Calculated properties

polar Pca2₁ phase of ZrO₂ with 6.25 cat.% Y and compensating vacancies on 1.56% of O sites, epitaxial constraint: polar phase (001), biaxial strain +2%, orientation of lowest energy for this phase, 1 SQS, Zr₃₀Y₂O₆₃
functional: GGA-PBEsol
remark: not checked against measurements
energy relative to the polar Pca21 film: -12.9 meV per formula unit

antipolar orthorhombic (Pbca) HfO2, clamped to the polar phase's (011) plane at -2% biaxial strain, in its own lowest orientation
functional: HSE06 on r2SCAN+rVV10 geometries
remark: not checked against measurements
energy relative to the polar Pca21 film: -19.4 meV per formula unit

tetragonal Hf₀.₅Zr₀.₅O₂:Ce (P42/nmc, Ce at 6.25% of cations), epitaxial constraint: polar phase (111), biaxial strain 0%, orientation of lowest energy for this phase, 1 SQS, Hf₁₅Zr₁₅Ce₂O₆₄
functional: r²SCAN
remark: the same calculation in r2SCAN+rVV10 missed its lab check
energy relative to the polar Pca21 film: 46.1 meV per formula unit

polar orthorhombic ZrO₂ with Ge substituting for 6.25% of the cations, epitaxial constraint: polar phase (111), biaxial strain +1%, orientation of lowest energy for this phase, 1 SQS, Zr₃₀Ge₂O₆₄
functional: r²SCAN
remark: not checked against measurements
energy relative to the polar Pca21 film: 0.0 meV per formula unit